* reaction Ru(C2H5)Cp(CO)2* + O* → Ru(cyclo[CCHCHCHCH])(C2H5)(CO)2* + OH* on Ru(0001): rev-vdW-DF2 (remark: this method missed its lab check) energy barrier measured from the isolated adsorbed reactants 1.16 eV
* the reaction MoOCl3* + AlH2* → AlH2Cl* + MoOCl2* on Mo(110): optB88-vdW//rev-vdW-DF2 (remark: the same calculation in rev-vdW-DF2 missed its lab check; only an estimate, as no saddle converged; further bonds break past the saddle) energy barrier measured from the isolated adsorbed reactants 1.07 eV